r2SCAN+rVV10 run on S interstitial impurity inside a free-standing octahedral (1T) PtS2 monolayer (remark: depends on the cell's size; the same atoms are lower as another defect; not checked against measurements) finished: E_form of the neutral defect relative to bulk α-S = 3.65 eV, neutral-state formation energy at the Pt-rich chemical potential limit = 4.20 eV, neutral-state formation energy at the S-rich chemical potential limit = 3.65 eV
DFT-HSE06 run on Ni adatom defect in free-standing monolayer MoS2 (2H phase) (remark: a hybrid suits the metal reservoir poorly; not checked against measurements) finished: ΔHf(q = 0) vs fcc Ni = 1.49 eV
rev-vdW-DF2 run on S site substituted by OH in free-standing 2D 1T-ZrS2 (remark: depends on the cell's size; a lower bound, as the guest's own compounds aren't counted; not checked against measurements) finished: formation energy of the neutral defect under Zr-rich conditions, with O from O2 gas and H from H2 gas = -4.33 eV, formation energy of the neutral defect under S-rich conditions, with O from O2 gas and H from H2 gas = -1.98 eV
DFT-HSE06 run on P-for-Se substitution in a freestanding 2H-phase MoSe2 monolayer (remark: a lower bound, as the guest's own compounds aren't counted; not checked against measurements) finished: zero-charge formation energy under molybdenum-rich conditions, with phosphorus from black phosphorus = 0.40 eV, zero-charge formation energy under selenium-rich conditions, with phosphorus from black phosphorus = 1.56 eV
rev-vdW-DF2 run on N_Se in free-standing monolayer 1T-PtSe2 (remark: not checked against measurements) finished: E_f(q = 0), N2 gas and solid Se references = 3.10 eV
r2SCAN+rVV10 run on out-of-plane pair of neighboring N_S substitutions in unsupported monolayer 2H-WS2 (remark: not checked against measurements) finished: neutral-defect formation energy versus N2(g) and α-S = 3.40 eV
rev-vdW-DF2 run on phosphorus substituting for sulfur in a free-standing black-phosphorus-like puckered SnS monolayer (remark: a lower bound, as the guest's own compounds aren't counted; not checked against measurements) finished: zero-charge formation energy under tin-rich conditions, with phosphorus from black phosphorus = 1.05 eV, zero-charge formation energy under sulfur-rich conditions, with phosphorus from black phosphorus = 1.89 eV
r2SCAN+rVV10 run on vacancy of W in free-standing monolayer WSSe (Janus 2H) (remark: not checked against measurements) finished: E_form (neutral, bcc W reference) = 5.95 eV
rev-vdW-DF2 run on Sn adatom on free-standing monolayer SnSe (puckered) (remark: not checked against measurements) finished: E_form of the neutral defect relative to bulk α-Sn = 1.54 eV, neutral-state formation energy at the Sn-rich chemical potential limit = 1.54 eV, neutral-state formation energy at the Se-rich chemical potential limit = 2.23 eV
r2SCAN+rVV10 run on 2% biaxially tensile-strained free-standing ML 2H-WSe2 containing one O_Se defect (remark: a lower bound, as the guest's own compounds aren't counted; not checked against measurements) finished: neutral defect formation energy (W-rich, O from O2 gas) = -2.22 eV, neutral defect formation energy (Se-rich, O from O2 gas) = -1.43 eV
r2SCAN+rVV10 run on Nb substitution at Mo paired with a neighbouring H adatom, free-standing 2D 2H-MoTe2 (remark: the same atoms are lower as another defect; not checked against measurements) finished: formation energy when neutral (from bcc Nb, H2 gas and bcc Mo) = -0.11 eV
DFT-HSE06 run on Au adatom defect in free-standing monolayer WTe2 (2H phase) (remark: not checked against measurements) finished: ΔHf(q = 0) vs fcc Au = 2.20 eV